Simulation summary

N at the Σ3 (112)[1-10] symmetric tilt grain boundary in fcc Rh, 1.41 solute atoms per nm² | PBEsol (remark: the same calculation in r2SCAN missed its lab check) | minimum segregation energy over all sites, relative to the most stable bulk Rh site (negative if bound): -0.74 eV
Mo((CH3)3CN)2(N(CH3)2)2 adsorbed on Mo(110) precovered with 9.1 O per nm², 1.75 nm² cell | RPBE//rev-vdW-DF2 (remark: the same calculation in rev-vdW-DF2 missed its lab check on clean surfaces; the layer rearranges into a higher form than its reference, and a lower one may exist) | adsorption energy E_ads (negative = bound): 1.87 eV | change in adsorption energy relative to the clean surface (positive = weaker binding): 2.31 eV